DFT results

Hf6Zr2N (hafnium zirconium nitride) (No. 225) by HSE06 → average DOS within approximately ±0.2 eV of the Fermi level 0.738 states/eV per atom
Na5Cl4Br (C2/m) by HSE06 → theoretical lowest direct band-gap energy E_dir 5.776 eV
ScSCl (No. 59), zirconium substituting for scandium, 1 of 8 replaced by rev-vdW-DF2 → ΔE_sub 1.31 eV
Hf5N4 (hafnium nitride) (No. 87), (100)-oriented surface, thickness t = 7.1 Å by PET-OMAD-S (machine-learned potential) → E_surf 2.11 J m-2
Ti2MoCu intermetallic (No. 225), (110)-oriented surface, thickness t = 8.7 Å by TM → E_vac − E_F 4.48 eV
Mo2V2S7Te (No. 156), neutral missing molybdenum atom (6-fold site), 36-atom cell, μ_i = μ_i(pure element) by rVV10 → energy of formation 5.54 eV
Ca4Mg intermetallic (No. 87), (001)-oriented surface, thickness t = 10.0 Å by r2SCAN → E_surf 0.58 J m-2
MnFe2Co3 intermetallic (No. 65) by r2SCAN → magnetic moment 2.41 μB per atom
MnIn (P4/mmm) by SevenNet-0 (machine-learned potential) → elastic tensor component C44 58.75 GPa, Poisson's ratio (Voigt–Reuss–Hill average) 0.330, longitudinal wave velocity of the polycrystalline aggregate 3.935 km s⁻¹, polycrystalline transverse sound velocity 1.983 km s⁻¹, Debye temperature from elastic constants 253.1 K
BaNi2As2O8 (R-3), Ge substituting for As, 1 in 8 by RS-DDH → theoretical widest gap in the density of states around E_F 4.045 eV, theoretical E_gap (HOMO-LUMO) 1.147 eV, net μ_spin per cell 15 Bohr magnetons, maximum local spin moment 1.747 Bohr magnetons
SnGeSeTe (No. 9), (010)-oriented surface, thickness t = 4.2 Å by PBEsol → theoretical electronic band gap 0.75 eV
AuSn3Sb (P21/c), (010) surface, 4.5 Å film by r2SCAN → E_vac − E_F 4.47 eV
Ta3Ni intermetallic (No. 223), neutral nitrogen interstitial defect, 32-atom cell, Ni-rich growth conditions by WC (remark: doubtful: it includes the strain energy of another functional's geometry) → energy of formation -1.32 eV
HfMnIr2 intermetallic (No. 225), neutral missing hafnium atom, 32-atom cell, μ_i = μ_i(pure element) by MACE-MPA-0 (machine-learned potential) → energy of formation 4.13 eV
hexagonal La2O3 (No. 164), sulfur substituting for oxygen (6-fold site), 1 of 18 replaced by PBEsol → ΔE_sub 2.01 eV
perovskite LuGaO3, (100)-oriented surface, thickness t = 8.3 Å by HSE06 → valence band maximum below the vacuum level 7.17 eV
Ge6SiC (No. 160), (11-20)-oriented surface, thickness t = 3.8 Å by HISS (remark: doubtful: this k-mesh is coarse for a metal) → valence band maximum below the vacuum level 5.45 eV
ZrNbRuC (P-6m2), W substituting for Nb, 1 in 8 by r²SCAN+SOC → average DOS within approximately ±0.4 eV of the Fermi level 0.598 states/eV per atom
PuCl3 (P63/m), (0001) surface, 4.2 Å film by LDA+U → magnetic moment 1.25 μB per atom
VSn2PtS8 (Cm), sheet, 1 layer by rVV10 → E_f -0.47 eV/atom
LiAlSi (lithium aluminum silicide) (No. 216), arsenic substituting for silicon, 1 of 16 replaced by HSE06 (remark: doubtful: it includes the strain energy of another functional's geometry) → ΔE_sub -0.44 eV
Mn2Pd4SnSb (R-3m), Cr substituting for Mn, 1 in 8 by PBEsol+DMFT → largest lasting magnetic moment of any d shell in the paramagnetic regime 4.458 Bohr magnetons, max. instantaneous d moment 4.526 Bohr magnetons
ScTlIn2Cl6 (scandium thallium indium chloride) (No. 146), zinc substituting for thallium, 1 of 4 replaced by HSE06 → theoretical widest gap in the density of states around E_F 1.981 eV, theoretical E_gap (HOMO-LUMO) 1.334 eV, net μ_spin per cell 1 Bohr magnetons, maximum local spin moment 0.202 Bohr magnetons
CaNiAgGe (calcium nickel silver germanide) (No. 129) by PBEsol → average DOS within approximately ±0.2 eV of the Fermi level 0.623 states/eV per atom